According to PBEsol0, copper(I) tetrachloroaluminate [#82] (remark: without LO-TO splitting) has a highest optical phonon frequency at Γ of 486 cm-1.